{"compound": "B1 YN (001)", "system": "film thickness 7.4 Å", "method": "DFT (PBEsol)", "remark": "doubtful: it includes the strain energy of another functional's geometry", "surface energy σ [J/m²]": 1.17}
{"compound": "Hf4Bi2NaKO12", "space_group": "Pmm2", "method": "DFT (PBEsol)", "remark": "doubtful: the cell and its end members may not have kept one structure", "mixing energy relative to KBiHf2O6 and NaBiHf2O6 in the Amm2 structure [meV/atom]": 0.302}
{"compound": "SiGeO4", "space_group": "Cmmm", "system": "neutral Ge-site vacancy (V_Ge), in-plane biaxial strain of -2.25%, (001)-oriented ({001} in the tetragonal setting), supercell size 24 atoms", "method": "rSCAN", "remark": "doubtful", "calculated largest energy gap near the Fermi level [eV]": 3.642}
{"compound": "Ni2SeS (11-20)", "space_group": "P-6m2", "system": "film thickness 7.1 Å", "method": "BLYP", "E_vac − EF [eV]": 4.62}
{"compound": "Cu2InScO4", "space_group": "P2/m", "system": "Cd substituting for In, 1 in 4", "method": "DFT (PBE)", "calculated largest energy gap near the Fermi level [eV]": 1.728, "calculated energy separation between the highest filled and lowest empty states [eV]": 0.000}
{"compound": "AlInSb2", "space_group": "R3m", "system": "neutral Al-site vacancy (V_Al), 28-atom supercell", "method": "HSE06 hybrid DFT", "remark": "doubtful", "M_tot per cell [Bohr magnetons]": 1}
{"compound": "CoCO3", "space_group": "R-3c", "method": "r2SCAN meta-GGA", "remark": "not the ground state", "ΔEf [eV atom⁻¹]": -1.42, "experiment": "formation enthalpy = -716 kJ/mol, or -1.48 eV/atom (hexagonal)"}
{"compound": "Nb2TaTiC4 (110)", "space_group": "P4mm", "system": "film thickness 11.1 Å", "method": "DFT (PBEsol)", "density of states within about 0.2 eV of the Fermi energy [states/eV per atom]": 0.404}
{"compound": "BP", "space_group": "P63/mmc", "system": "sheet, 2 layers", "method": "r2SCAN meta-GGA", "me* [mₑ]": 0.09}
{"compound": "LaNi2Si2", "space_group": "I4/mmm", "system": "(100) surface, 4.1 Å film", "method": "r2SCAN meta-GGA", "remark": "doubtful", "density of states within about 0.2 eV of the Fermi energy [states/eV per atom]": 0.774}
{"compound": "ZnCsBAs2O8", "space_group": "P-1", "method": "DFT-LDA", "ΔEf [eV atom⁻¹]": -1.95}
{"compound": "Cu6TaNbTe8", "space_group": "P-42m", "method": "DFT (PBEsol)", "lattice parameter a [Å]": 5.862, "length of lattice vector c [Å]": 11.72}
{"compound": "L12 PtPd3", "method": "SevenNet-0 (machine-learned potential)", "VRH shear modulus G [GPa]": 46.37, "Hill Young's modulus EH [GPa]": 127.6, "enthalpy of mixing ΔH_mix with respect to pure Fm-3m palladium and Fm-3m platinum [meV/atom]": -15.61, "isotropic Poisson ratio (VRH)": 0.376, "longitudinal sound speed in the polycrystalline material [km s⁻¹]": 4.114, "isotropic aggregate VS [km s⁻¹]": 1.834}
{"compound": "NiSi", "system": "(100)-oriented slab, ca. 8 Å thick, outermost silicon exchanged for aluminum", "method": "DFT-LDA", "density of states within about 0.2 eV of the Fermi energy [states/eV per atom]": 0.544}
{"compound": "ZrGeO4 (001)", "space_group": "I41/a", "system": "film thickness 5.3 Å", "method": "HSE06@PBE", "electron affinity χ [eV]": 3.24}
{"compound": "orthorhombic MnP (100)", "space_group": "Pnma", "system": "film thickness 10.4 Å", "method": "DFT (PBE)", "E_vac − EF [eV]": 4.86}